| Crystal | Space group | Method | Result |
|---|---|---|---|
| Y3In2 | #127 | DFT (r2SCAN) | density 5.68 g/cm³; energy above competing phases 51 meV/atom; cohesive energy 3.97 eV/atom; states at Fermi level 0.70 per eV per atom |
| HfWO4 | #31 | DFT (r2SCAN) | density 9.97 g/cm³; energy above competing phases 89 meV/atom; cohesive energy 7.14 eV/atom |
| AgTaSb2S6 | #2 | r²SCAN+rVV10 | density 5.12 g/cm³; energy above competing phases 35 meV/atom; cohesive energy 4.09 eV/atom |
| Ni2Sn3O8 | #166 | r²SCAN+U | density 6.08 g/cm³; energy above competing phases 201 meV/atom |
| Ge2TaSe4 | P3 | r²SCAN+rVV10 | density 6.36 g/cm³; energy above competing phases 33 meV/atom; cohesive energy 4.40 eV/atom; states at Fermi level 0.16 per eV per atom |
| Sr5GeP2 | #14 | DFT (r2SCAN) | density 3.69 g/cm³; energy above competing phases -1 meV/atom; cohesive energy 3.48 eV/atom |
| InAl2TiO6 | #176 | r²SCAN+U | density 4.36 g/cm³; energy above competing phases 50 meV/atom |
| MnScTiO5 | #62 | r²SCAN+U | density 3.89 g/cm³; energy above competing phases 56 meV/atom |